Calculated properties

crystal & system & theory & remark & enthalpy change from the free reactants at 298 K [kJ mol⁻¹] \\
\hline
the reactant complex of the gas-phase reaction CH3CH2OH + SiH(NH2)3 → H2 + Si(NH2)3(OCH2CH3) & singlet; second reactant: a molecular model of a hydride on nitride; surface modeled: silicon nitride & PBE0-D3(BJ)//ωB97X-D3(BJ) & not checked against measurements & -30.1 \\